Q: What does r2SCAN give for an O atom (bonded to 4 Zn; to 1 In and 3 Zn without the defect; 2.17 Å from the defect) at an O vacancy (charge +2; the missing O was bonded to 1 In and 3 Zn; nearest metals Zn at 1.9 Å, Zn at 2.1 Å, In at 2.5 Å, Zn at 2.6 Å and Zn at 3.1 Å) in non-crystalline In–Ga–Zn oxide with [In]:[Ga]:[Zn] = 2:1:3 (remark: not checked against measurements; a learned potential made the glass; without the cell's charged background, about 0.2 eV higher per unit of positive charge; with the core hole its sign may differ)?
A: The initial-state chemical shift of the O 1s binding energy from its mean in the defect-free film is -0.61 eV and the O 1s binding energy shift in the initial-state approximation, relative to the same atom without the defect is 0.12 eV.

Q: What does rev-vdW-DF2 give for the reaction CH3CH2CH2* → CH3CHCH2* + H* on Al/Cu-terminated η2-CuAl(001) (axes b < c < a) (remark: this method missed its lab check)?
A: The activation barrier relative to the adsorbed reactant is 1.13 eV.

Q: What does PBEsol ΔSCF on r2SCAN+rVV10 geometries give for a C atom (bonded to 2 O and C, and to N of the surface) of intact adsorbed EtCOOH on distorted, bare (100) slab of cubic TaN (adsorbed at a surface density of 0.65 × 10¹⁴ per cm²) (remark: not checked against measurements; the thin slab distorts; the surface is metastable, as it has a lower form; the slab is probably too thin, so it may be 0.4 eV off; at best metastable, as a reacted form is lower)?
A: The C 1s core-level shift vs. C bonded to 2 O and C in gaseous propanoic acid (adsorbate-free surface work function added) is -2.58 eV.

Task: estimate the harmonic transition-state theory on rev-vdW-DF2 result for H loss from cyclo[CCCH2CH2CCCH2CH2]* to the surface, giving cyclo[CCCH2CH2CCCH2CH]* + H*, on Ir(100) (remark: this method missed its lab check on barriers).
Answer: log₁₀ of the forward rate constant kf (s⁻¹) at 200 °C 6.0, log₁₀ of the forward rate constant kf (s⁻¹) at 300 °C 7.3, log₁₀ of the forward rate constant kf (s⁻¹) at 400 °C 8.2 and log10(k_rev/s⁻¹) at 300 °C, per site at unit coverages 4.6

Q: What does PBEsol + Landauer transport give for grain-boundary Mg in fcc Al (Σ13 symmetric tilt, plane (510), axis [001]) (on Al sites, solute coverage 0.82 atoms/nm²) (remark: the same calculation in r2SCAN missed its lab check on pure metals' clean boundaries; may not be converged)?
A: The RA_doped − RA_clean is 0.007 fΩ m², the specific resistance is 0.274 fΩ m², the mean probability of electron backscattering at the interface is 29.6 % and the Landauer G/A is 1.079 ×10¹⁵ S/m².

Q: What does r2SCAN give for S-doped cubic BN (F-43m) with 6.25% of the N sites substituted (5.3×10²¹ cm⁻³) (regularly spaced neutral dopants, constrained to the pristine r2SCAN cell) (remark: not checked against measurements)?
A: The spin-orbit-induced change in the band-filling energy EF − Ec of the undoped host at equivalent rigid-band electron doping is 0.000 eV.

Task: estimate the r2SCAN with a full core hole result for an O atom (neighbours Zn at 1.90 Å (which has 3 O), In at 2.11 Å (5 O), In at 2.14 Å (6 O), In at 2.46 Å (6 O); 2.28 Å from the defect) at an O vacancy (charge +2; the missing O was bonded to 2 In and 1 Zn; nearest metals In at 2.3 Å, Zn at 2.4 Å, In at 2.6 Å, Zn at 2.9 Å and In at 3.1 Å) in amorphous In-Ga-Zn oxide (In:Ga:Zn = 4:1:1) (1 eV broadening, energy scale calibrated to ZnO's measured peak) (remark: such values missed their lab check; a learned potential made the glass).
Answer: photon energy at which the O K-edge absorption cross section first reaches 0.25 Mb 531.57 eV, O K-edge absorption centroid position in the 528–548 eV window 538.42 eV, X-ray absorption peak energy Ep (O K edge, 1st of 3 peaks) 533.4 eV, O K-edge XAS peak position (peak 2 of 3) 538.0 eV and O K-edge photoabsorption peak location (no. 3 of 3) 544.4 eV

Q: What does RPBE//rev-vdW-DF2 give for Co(CO)3(NO)* → Co(CO)3* + NO* on Co/Si-terminated CoSi(100) with 13.7 Si/nm² preadsorbed (surface cell area 1.17 nm²) (remark: the surface itself rearranges)?
A: The ETS relative to the gas-phase reactant is -0.12 eV.